Formula & Symmetry & experiment & Theory & Result \\
\hline
rhombohedral Ba₂SrTeO₆ & R3̄, No. 148 & - & r²SCAN & ρ_calc 6.12 g/cc; formation energy with respect to competing phases -45 meV per atom; atomization energy per atom 5.08 eV per atom \\
SrCa2Ag & Cmcm & - & r²SCAN & ρ_calc 3.09 g/cc; formation energy with respect to competing phases 14 meV per atom; atomization energy per atom 2.37 eV per atom; electronic density of states at the Fermi level N(EF) 0.88 per eV per atom \\
V2IrC & P63/mmc & - & r²SCAN & ρ_calc 11.16 g/cc; formation energy with respect to competing phases 10 meV per atom; atomization energy per atom 6.64 eV per atom; electronic density of states at the Fermi level N(EF) 0.62 per eV per atom \\
orthorhombic Tb₂Ni₂Zn & Immm, No. 71 & - & r²SCAN & ρ_calc 9.16 g/cc; formation energy with respect to competing phases -14 meV per atom; electronic density of states at the Fermi level N(EF) 0.57 per eV per atom \\
monoclinic SrGa₂As₂ & P2/m, No. 10 & density = 5.175 g/cm³ (monoclinic, 200 K, X-ray density) & r²SCAN & ρ_calc 5.13 g/cc; formation energy with respect to competing phases -21 meV per atom; atomization energy per atom 3.43 eV per atom \\
Ti2AlGe3 & Amm2 & - & r²SCAN & ρ_calc 5.96 g/cc; formation energy with respect to competing phases -7 meV per atom; atomization energy per atom 4.57 eV per atom; electronic density of states at the Fermi level N(EF) 0.30 per eV per atom \\
tetragonal Y₂BiO₂ & I4/mmm, No. 139 & - & r2SCAN+rVV10 & ρ_calc 6.98 g/cc; formation energy with respect to competing phases -71 meV per atom; atomization energy per atom 6.38 eV per atom; electronic density of states at the Fermi level N(EF) 0.12 per eV per atom \\
cubic ordered Ga₀.₈₇₅Al₀.₁₂₅As & F4̄3m, No. 216 & - & HSE & ρ_calc 5.05 g/cc; formation energy with respect to competing phases 1 meV per atom \\